DFT-PBEsol gives InYSe2 (C2/c, no. 15) (remark: doubtful: it relaxed to a cell whose proportions differ from the given one's by over 8%) a N(E) within ~0.2 eV of E_F of 0.368 states/eV per atom.